Simulation summary

barium niobium oxide (Ba7Nb2O12) (R32, #155) / DFT-r2SCAN / volume: 18.1 Å³ per atom